Computed values

MACE-MPA-0 (machine-learned potential) predicts that LaSi (Cmcm) has a formation energy per atom of -0.75 eV atom⁻¹. Experiment gives LaSi (Pnma) a formation enthalpy of -130 kJ/mol (298 K).
HSE predicts that a (11-20) slab of Sr2Au2PAs (P-6m2) (film thickness 11.0 Å) has an ionisation energy of 3.92 eV.
HSE predicts that a Ta-for-Ca substitution in CaCu2O3 (Pmmn) (1 of 8 replaced) has a substitution energy E_sub of -2.55 eV.
r²SCAN gives a Ca-for-Ba substitution in BaCuAs (P213) (1 of 16 replaced) a substitution energy E_sub of 0.32 eV.
PET-OMat-S (machine-learned potential) gives the neutral Pd vacancy in Ba4PdSeI2 (P2/m) (32-atom supercell, referenced to the pure elements) a defect formation energy of 1.53 eV.
optB88-vdW predicts that Fe substituting for Ru in RuAl6 (Cmcm) (1 in 4) has a density of states N(E) averaged over approximately E_F ± 0.4 eV of 0.293 states/eV per atom.
GGA-PBEsol predicts that an Ir-for-Ru substitution in half-Heusler VRuSb (F-43m) (1 of 8 replaced) (remark: doubtful: the moment doesn't fit the electron count, so bands are partly filled on this k-mesh) has a calculated gap between the highest occupied and lowest unoccupied levels of 0.000 eV.
N12 gives a (111)-oriented film of Ni6Zn2N (~12 Å thick, indexed on the ordered crystal's axes) a calculated bandgap of 0.00 eV.
GGA-PBEsol predicts that a (10-10) slab of HfZr2C3 (P-3m1) (film thickness 5.7 Å) has a surface formation energy of 3.96 J/m².
optB88-vdW gives a (10-10) slab of Zr2In (P63/mmc) (film thickness 8.7 Å) a density of states N(E) averaged over approximately E_F ± 0.2 eV of 1.477 states/eV per atom.
GGA-PBEsol predicts that the (001) surface of NiV2O6 (C2/c) (8.0 Å film) has a maximum local spin moment of 1.494 μ_B.
r²SCAN+D3(BJ)+SOC gives HfZrCS (P-3m1) a density of states N(E) averaged over approximately E_F ± 0.4 eV of 0.206 states/eV per atom.